the reaction H2* → 2 H* on Mo(110) precovered with 2.3 PhEt per nm² (1.75 nm² cell, PhEt: ethylbenzene) was studied in r2SCAN+rVV10//rev-vdW-DF2 (remark: the same calculation in rev-vdW-DF2 missed its lab check on clean surfaces' barriers; the clean surface's cell may differ in width), where its ΔE_TS relative to the clean surface (gas-phase reference for both) equals 0.03 eV.

the splitting of surface-bound N₂H₄ into surface-bound NH₂NH and one hydrogen adatom on iridium (111) precovered with methylcyclopentadienyl at an areal density of 1.9 nm⁻² (1.61 nm² of surface per periodic cell) was studied in RPBE//rev-vdW-DF2 (remark: the clean surface's cell may differ in width), where its ΔE_TS relative to the clean surface (gas-phase reference for both) equals 0.55 eV.

the dissociation of adsorbed MoO₂Cl₂ into adsorbed MoO₂Cl and Cl on O-covered, Si-terminated tetragonal MoSi₂(112) (7.3 O nm⁻²) (1.24 nm² of surface per periodic cell) was studied in r2SCAN+rVV10//rev-vdW-DF2 (remark: the same calculation in rev-vdW-DF2 missed its lab check on clean surfaces' barriers; the layer has a lower arrangement that the search missed; the surface itself rearranges; may include a further rebuilding of the surface; the clean surface's value is doubtful), where its ΔE_TS relative to the clean surface (gas-phase reference for both) equals -0.54 eV.

the reaction AlH3(N(CH3)3)* → AlH2(N(CH3)3)* + H* on Al/Ni-terminated NiAl(110) precovered with 1.2 acac per nm² (1.64 nm² cell, acac: acetylacetonate) was studied in optB88-vdW//rev-vdW-DF2 (remark: the same calculation in rev-vdW-DF2 missed its lab check on clean surfaces' barriers; the clean surface's cell may differ in width), where its ΔE_TS relative to the clean surface (gas-phase reference for both) equals -0.01 eV.

Within r2SCAN+rVV10//rev-vdW-DF2, O₂_ads → 2 O_ads on Rh(111) (preadsorbed Cp, 1.9 nm⁻²) (1.57 nm² of surface per periodic cell) (remark: the same calculation in rev-vdW-DF2 missed its lab check on clean surfaces' barriers; the slab's lower magnetic state isn't used; the clean surface's value is doubtful; the clean surface's cell may differ in width) is found to have a ΔE_TS relative to the clean surface (gas-phase reference for both) of -0.25 eV.

the reaction Ru(acac)2(CO)2* → Ru(acac)(CO)2* + acac* on Ru(0001) precovered with 5.7 NH per nm² (1.59 nm² cell, acac: acetylacetonate) was studied in rev-vdW-DF2 (remark: this method missed its lab check on clean surfaces' barriers; DFT didn't follow the whole path; the clean surface's value is doubtful), where its ΔE_TS relative to the clean surface (gas-phase reference for both) equals 0.76 eV.

the reaction SiH3N(CH3)2* → N(CH3)2* + SiH3* on Si-terminated IrSi(011) (axes b < a < c) precovered with 3.8 PF3 per nm² (1.57 nm² of surface per periodic cell) was studied in r2SCAN+rVV10//rev-vdW-DF2 (remark: the same calculation in rev-vdW-DF2 missed its lab check on clean surfaces' barriers; only an estimate, as no saddle converged; the clean surface's value is doubtful; it binds differently on the clean surface), where its ΔE_TS relative to the clean surface (gas-phase reference for both) equals 2.29 eV.

the reaction Al(CH3)3F* → Al(CH3)3* + F* on Al-terminated RuAl(100) precovered with 16.7 F per nm² (1.07 nm² of surface per periodic cell) was studied in rev-vdW-DF2 (remark: this method missed its lab check on clean surfaces' barriers; the barrier may be far too high, as the path may not begin at the reactant's lowest pose; the saddle has no imaginary mode on a rigid slab; the surface itself rearranges; the layer rearranges into a higher form than its reference, and a lower one may exist; the search may have missed a lower arrangement of the layer; it binds differently on the clean surface), where its ΔE_TS relative to the clean surface (gas-phase reference for both) equals 2.85 eV.

Within rev-vdW-DF2, the elementary step Ni(CO)₄* → Ni(CO)₃* + CO* on the Ni/Si termination of NiSi(111) in the presence of 2.6 preadsorbed Si atoms/nm² (1.16 nm² of surface per periodic cell) (remark: this method missed its lab check on clean surfaces' barriers; only an estimate, as no saddle converged; it binds differently on the clean surface; the clean surface's value is doubtful) is found to have a ΔE_TS relative to the clean surface (gas-phase reference for both) of 1.24 eV.

Within RPBE//rev-vdW-DF2, the surface reaction SiH₃Cl(a) → SiH₂Cl(a) + H(a) on the Si termination of CoSi₂(111) in the presence of 16.1 preadsorbed Si atoms per nm² (1.12 nm² of surface per periodic cell) (remark: DFT didn't follow the whole path; the clean surface's value is doubtful; it binds differently on the clean surface) is found to have a ΔE_TS relative to the clean surface (gas-phase reference for both) of 0.31 eV.

Within RPBE//rev-vdW-DF2, the reaction Al(C2H5)3* → Al(C2H5)2* + C2H5* on Al-terminated θ-CuAl2(001) precovered with 4.1 C2H5 per nm² (1.46 nm² cell) (remark: the layer rearranges into a higher form than its reference, and a lower one may exist; getting through the layer probably has a higher barrier; it binds differently on the clean surface) is found to have a ΔE_TS relative to the clean surface (gas-phase reference for both) of 1.80 eV.

the reaction CH* → C* + H* on Al/Sc-terminated Al3Sc(111) precovered with 14.6 N per nm² (1.16 nm² of surface per periodic cell) was studied in r2SCAN+rVV10//rev-vdW-DF2 (remark: the same calculation in rev-vdW-DF2 missed its lab check on clean surfaces' barriers; the layer has a lower arrangement that the search missed; the barrier may be too high, as the path starts above the reactants' lowest state; the surface itself rearranges; counts from the reactant's rearranged layer; may include a further rebuilding of the surface), where its ΔE_TS relative to the clean surface (gas-phase reference for both) equals -0.12 eV.

the reaction Si3H8* → SiH3SiH2* + SiH3* on Si-terminated C54-TiSi2(111) precovered with 10.3 Cl per nm² (1.36 nm² of surface per periodic cell) was studied in RPBE//rev-vdW-DF2 (remark: the layer has a lower arrangement that the search missed; the saddle has no imaginary mode on a rigid slab; the surface itself rearranges; counts from the reactant's rearranged layer; the top may be too high, as its layer is in a higher form than the reactant's; may include a further rebuilding of the surface; it binds differently on the clean surface), where its ΔE_TS relative to the clean surface (gas-phase reference for both) equals 2.87 eV.

Within optB88-vdW//rev-vdW-DF2, the reaction Ni(CH2CHCH2)(Cp)* → Ni(cyclo[CCHCHCHCH])(CH2CHCH2)* + H* on Si-terminated NiSi2(111) precovered with 5.2 I per nm² (1.15 nm² of surface per periodic cell) (remark: the same calculation in rev-vdW-DF2 missed its lab check on clean surfaces' barriers; the surface itself rearranges; DFT didn't follow the whole path; it binds differently on the clean surface) is found to have a ΔE_TS relative to the clean surface (gas-phase reference for both) of 1.88 eV.

Within optB88-vdW//rev-vdW-DF2, the reaction RhH(PF3)4* → RhH(PF3)3* + PF3* on Si-terminated MnP-type RhSi(011) (axes b < a < c) precovered with 5.1 I per nm² (1.58 nm² of surface per periodic cell) (remark: the same calculation in rev-vdW-DF2 missed its lab check on clean surfaces' barriers; the layer rearranges into a higher form than its reference, and a lower one may exist; the search may have missed a lower arrangement of the layer; the clean surface was searched harder than the layer; it binds differently on the clean surface) is found to have a ΔE_TS relative to the clean surface (gas-phase reference for both) of 0.66 eV.

the elementary step Co(CO)(NO)* → Co(NO)* + CO* on the Co/Si termination of CoSi(100) in the presence of 15.4 preadsorbed Si atoms/nm² (1.17 nm² of surface per periodic cell) was studied in r2SCAN+rVV10//rev-vdW-DF2 (remark: the same calculation in rev-vdW-DF2 missed its lab check on clean surfaces' barriers; the clean surface was searched harder than the layer; the slab's lower magnetic state isn't used), where its ΔE_TS relative to the clean surface (gas-phase reference for both) equals 1.03 eV.